Calculated properties

## Ba2Mn4Pb3Ge (barium manganese lead germanide) (Amm2)
DFT-PBEsol results
remark: not the ground state
enthalpy of formation: 0.0 eV/atom

## ordered Cs0.5Rb0.5CuBr0.5Cl1.5 (Cm)
PET-MAD-S 1.6 (machine-learned potential) results
bulk modulus B: 24 GPa

## germanium nitride (Ge3N4) (I-43d)
DFT-PBEsol results
maximum phonon frequency at Γ (simulation cell): 834.4 cm-1

## MgHg2O3 (magnesium mercury oxide) (Pmm2)
hybrid DFT (HSE06) results
calculated smallest direct gap: 0.929 eV

## Hf3RuZn2 intermetallic (P4/mmm)
DFT-PBEsol results
remark: without LO-TO splitting
highest Γ-point phonon frequency: 185 cm-1

## indium monoselenide (InSe) (C2/m), +1.5% biaxial strain in the (100) plane
r2SCAN+D3(BJ) results
remark: doubtful: it relaxed to a cell whose proportions differ from the given one's by over 8%
average volume per atom: 28 Å³/atom

## BaAsF (Cmcm), -1% biaxial strain in the (001) plane
DFT-PBEsol results
strain energy per atom: 1.550 meV per atom
average in-plane stress (tensile positive): -1.085 GPa

## NiAg2Si (nickel silver silicide) (I-4m2)
DFT (r2SCAN) results
remark: doubtful: it relaxed to a cell whose proportions differ from the given one's by over 8%; without LO-TO splitting
highest Γ-point phonon frequency: 210 cm-1